{"compound": "tungsten", "space_group": "Pm-3n", "system": "bound vacancy–phosphorus pair, ground-state W site, vacancies at equilibrium, 1 bar PH3 + 1 bar H2, ignoring compound formation", "method": "r2SCAN+rVV10 on rescaled r2SCAN geometries", "remark": "not checked against measurements", "log10 of the solubility in P atoms per host atom (100 °C)": -9.1, "log10 of the solubility in P atoms per host atom (400 °C)": -4.3}
{"compound": "tantalum nitride", "space_group": "P-6m2", "system": "P interstitial, P on the N site with the host atom pushed off it, p(PH3) = p(H2) = 1 bar, assuming no compound formation", "method": "r2SCAN meta-GGA", "remark": "not checked against measurements; the small cell strains the interstitial, raising its energy", "log10 of the solubility in P atoms per host atom (100 °C)": -96.8, "log10 of the solubility in P atoms per host atom (400 °C)": -53.3, "log10 of the solubility in P atoms per host atom (800 °C)": -33.0}
{"compound": "rhodium aluminide", "space_group": "Pm-3m", "system": "P interstitial, in equilibrium with PH3 and H2 at 1 bar each, compound phases excluded", "method": "PBEsol on rescaled r2SCAN geometries", "remark": "not checked against measurements; the small cell strains the interstitial, raising its energy", "log10 of the solubility in P atoms per host atom (100 °C)": -70.8, "log10 of the solubility in P atoms per host atom (400 °C)": -38.7, "log10 of the solubility in P atoms per host atom (800 °C)": -23.7}
{"compound": "titanium nitride", "space_group": "Fm-3m", "system": "P interstitial, P on the N site with the host atom pushed off it, p(PH3) = p(H2) = 1 bar, assuming no compound formation", "method": "r2SCAN+rVV10 on rescaled r2SCAN geometries", "remark": "not checked against measurements; the small cell strains the interstitial, raising its energy", "log10 of the solubility in P atoms per host atom (100 °C)": -111.0, "log10 of the solubility in P atoms per host atom (400 °C)": -61.0, "log10 of the solubility in P atoms per host atom (800 °C)": -37.7}
{"compound": "Al", "space_group": "Fm-3m", "system": "P trapped at a vacancy, vacancies in equilibrium, under 1 bar of P2, if no compound forms", "method": "RPBE on rescaled r2SCAN geometries", "remark": "not checked against measurements", "log10 of the solubility in P atoms per host atom (100 °C)": -2.5, "log10 of the solubility in P atoms per host atom (400 °C)": -2.7, "log10 of the solubility in P atoms per host atom (800 °C)": -2.6}